DFT results

Formula, Space group, System, Functional, Ionization potential [eV]
Cu₂InGaO₄, "P3̄m1, No. 164", (101̄0) slab, r²SCAN, 5.00